DFT results

Q: What does HSE06 give for a Si atom (bonded to 1 H at 1.52 Å, 1 O at 1.72 Å and 3 Si at 2.36 to 2.44 Å; bonded to the added H; 0.4 Å into the Si from the interface) at interstitial H (charge -1; 0.1 Å into the Si from the interface) in a stack of (110)Si/SiO2 structure (remark: one small model of the interface)?
A: The Si IAO charge (ground state) is 0.48 e.

Task: estimate the HSE06 result for a Si atom (bonded to 4 C at 1.84 to 1.92 Å; bonded to the added C; 3.2 Å into the 4H-SiC from the interface at the Si face (0001) of 4H-SiC) at interstitial C (charge +1; spin moment 1 μB; 4.3 Å into the 4H-SiC from the interface at the Si face (0001) of 4H-SiC) in a stack of SiO2/4H-SiC structure with polar interfaces (remark: one small model of the interface).
Answer: Si IAO charge (ground state) 1.11 e

Q: What does HSE06 give for a Si atom (bonded to 1 H at 1.46 Å, 1 O at 1.64 Å and 2 Si at 2.33 to 2.35 Å; 0.7 Å into the Si0.75Ge0.25 from the interface) in a stack of film of SiO2 on (001) Si0.75Ge0.25 fully strained to Si (remark: one small model of the interface; the alloy is an ordered stand-in)?
A: The Si IAO charge (ground state) is 0.69 e.

Task: estimate the HSE06 result for a Si atom (bonded to 1 O at 1.64 Å and 3 Si at 2.35 to 2.39 Å; 0.6 Å into the Si from the Si/SiO2 interface at the channel's upper face) in a stack of HfO2/SiO2 doped with Al on (001)-oriented Si (remark: one small model of the interface).
Answer: Si IAO charge (ground state) 0.59 e